First-principles data

We ran r2SCAN on FeHfTe (F-43m) and found that its bulk modulus is 155 GPa.